- ZnSc2Y [P4mm]: r²SCAN unit cell dimension a 3.405 angstrom, lattice parameter c 8.266 angstrom
- Zr2BiNaO6 [R3], Pb dopant on a Bi site (Pb_Bi), sublattice concentration 1/4: HSE06 unit cell dimension a 5.706 angstrom, lattice parameter c 14.42 angstrom, mean distance between the dopant and its 6 nearest neighbours 2.375 angstrom, volume change per atom -0.619 %
- Ag2Ti2HfS6 [P-31m], Mg substituting for Ti, 25% Mg: r²SCAN unit cell dimension a 6.190 angstrom, lattice parameter c 6.451 angstrom, mean distance between the dopant and its 6 nearest neighbours 2.561 angstrom, volume change per atom 1.335 %
- TiB [Pnma], Se substituting for B, 1 in 16: r²SCAN unit cell dimension a 6.159 angstrom, b lattice parameter 3.079 angstrom, lattice parameter c 4.590 angstrom, mean distance between the dopant and its 2 nearest neighbours 2.159 angstrom, volume change per atom 2.694 %
- Mg5In6Ga [Immm], Cd substituting for Mg (site 3 of 3), 6.67% Cd: r²SCAN unit cell dimension a 4.499 angstrom, b lattice parameter 8.935 angstrom, lattice parameter c 13.51 angstrom, mean distance between the dopant and its 12 nearest neighbours 3.189 angstrom, volume change per atom 0.173 %
- zircon-type VLuO4, H dopant on an O site (H_O), sublattice concentration 1/24: HSE06 unit cell dimension a 7.036 angstrom, lattice parameter c 6.225 angstrom, d_avg (doped site to nearest atom) 1.723 angstrom, volume change per atom 0.231 %
- Ti3Zr5N8 [P4/mmm], W dopant on a Zr site (W_Zr) (site 1 of 3), dopant: W, 20%: r²SCAN unit cell dimension a 3.140 angstrom, lattice parameter c 17.73 angstrom, mean distance between the dopant and its 6 nearest neighbours 2.220 angstrom, volume change per atom -2.500 %
- MnMg5S6 [C2/m]: HSE06 unit cell dimension a 6.368 angstrom, b lattice parameter 11.03 angstrom, lattice parameter c 6.367 angstrom
- hexagonal Ga2S3, Se dopant on a Ga site (Se_Ga) (site 1 of 2), sublattice concentration 1/12: HSE06 unit cell dimension a 6.575 angstrom, lattice parameter c 18.51 angstrom, mean distance between the dopant and its 4 nearest neighbours 2.616 angstrom, volume change per atom 3.026 %
- Y3Si4 [Cmcm]: r²SCAN unit cell dimension a 3.993 angstrom, b lattice parameter 10.53 angstrom, lattice parameter c 13.71 angstrom
- AlZr3C2 MAX phase, Au dopant on a Zr site (Au_Zr) (6-fold site), sublattice concentration 1/24: r²SCAN unit cell dimension a 3.344 angstrom, lattice parameter c 19.86 angstrom, mean distance between the dopant and its 6 nearest neighbours 2.515 angstrom, volume change per atom 0.126 %
- AlInPAs [I212121]: r²SCAN unit cell dimension a 5.787 angstrom, b lattice parameter 5.793 angstrom, lattice parameter c 11.53 angstrom